DFT results

HSE run on Mg3ZnO4 [C2/m] finished: calculated largest spacing between adjacent energy levels near the Fermi level = 4.169 eV, calculated energy of the lowest unoccupied state relative to the highest occupied state = 4.169 eV
mBEEF run on L10 TaIr(110) surface, 6.0 Å thick (remark: doubtful: it includes the strain energy of another functional's geometry) finished: surface energy per unit area = 3.2 J/m^2
GGA-PBEsol run on trigonal Zr2Pd3NiAl2 [P3m1], neutral Vac_Ni center, 32-atom supercell finished: mean density of states in a window of roughly ±0.4 eV centred on E_F = 0.627 states/eV per atom
HSE12s run on orthorhombic Sr3Ru2O7 [Ccce], Sb_Ru center, 1-in-8 replacement finished: total magnetization of the cell = 13 μB, largest local spin magnetic moment μ_spin = 1.328 μB
r2SCAN+SOC run on trigonal TiMoSiC3 [P3m1], neutral Vac_C center (site 2 of 6), 48-atom simulation cell, with respect to the elemental phases (remark: doubtful: it includes the strain energy of another functional's geometry) finished: formation enthalpy = -0.2 eV
PET-OMat-S (machine-learned potential) run on cubic TiPdNiGa [F-43m], neutral Ni_Ti center, 32-atom simulation cell, with respect to the elemental phases finished: formation enthalpy = 1.4 eV
HSEsol+SOC run on CsPbTlBr6 [P312], (11-20) surface, 11.3 Å film finished: ionization potential = 7.0 eV
r²SCAN run on monoclinic Ga4Al3N5P2 [Cm], neutral Vac_N center (site 5 of 5), 28-atom supercell finished: calculated largest spacing between adjacent energy levels near the Fermi level = 0.286 eV, calculated energy of the lowest unoccupied state relative to the highest occupied state = 0.000 eV